Calculated properties

Compound  System  Functional  Remark  Result
slab model of the orthorhombic Pca21 ZrO2 (100) surface (free-standing, 6 cation layers)  polar axis c, 1×2 cell, bare, doped with 1 La for Zr and 1 F for O per 51 Å² cell, dopants in the middle layers  LDA on r2SCAN+rVV10 geometries  not checked against measurements  solution energy of La taking up hexagonal La2O3 and HF and giving off monoclinic ZrO2 and H2O -0.603 eV per La; magnitude of the doping-induced change in the vacuum-level step 0.26 eV
a free-standing (111) film of 6 cation layers cut from monoclinic (P21/c) Hf0.5Zr0.5O2  Hf and Zr in alternate planes, bare, doped with 2 La for Hf and 1 O vacancy per 49 Å² cell, dopants in the outermost cation layer  PBEsol on r2SCAN+rVV10 geometries  not checked against measurements  energy to incorporate lanthanum from hexagonal La2O3 while expelling monoclinic HfO2 -0.751 eV per La; change in vacuum-level discontinuity on dopant incorporation (surface near the dopants minus remote surface) -0.58 eV
antipolar o-HfO2 (001) film (Pbca, freestanding, 6 cation layers thick)  Miller indices based on a 10.0 × 5.2 × 5.0 Å unit cell, unpassivated, 2 La_Hf + 1 V_O per 52 Å² cell, La in the surface cation layer  one-shot HSE06 on r2SCAN+rVV10 orbitals and geometries  not checked against measurements  energy to incorporate lanthanum from hexagonal La2O3 while expelling monoclinic HfO2 -0.552 eV per La